Calculated properties

Compound  Symmetry  Theory  Bulk modulus [GPa]
rhombohedral In3Te2  R-3m, #166  r2SCAN  17